Simulation summary

As2 Ga3 In3 Sb4 (space group Cm) | GGA-PBEsol | mean distance from the In site to its 4 nearest neighbours: 2.756 Å
Al1 In1 N2 (space group Cm) | GGA-PBEsol | mean distance from the In site to its 4 nearest neighbours: 2.132 Å
Ga1 In3 N4 (space group Cm) | GGA-PBE | mean distance from the In site to its 4 nearest neighbours: 2.172 Å
In8P5As3 (space group Pm) | GGA-PBE | mean distance from the In site to its 4 nearest neighbours: 2.617 Å
In4 O4 Se1 Te1 (space group C2/m) | GGA-PBE | mean distance from the In site to its 4 nearest neighbours: 2.231 Å
In2Al2N3P (space group Pm) | GGA-PBEsol | mean distance from the In site to its 4 nearest neighbours: 2.240 Å
ScIn2BN4 (space group Pm) | GGA-PBE | mean distance from the In site to its 4 nearest neighbours: 2.145 Å
In3AlP4 (space group Cm) | r²SCAN | mean distance from the In site to its 4 nearest neighbours: 2.546 Å